Y5CS5 in P-1 by LDA -> N(E) within ~0.4 eV of E_F 0.203 states/eV per atom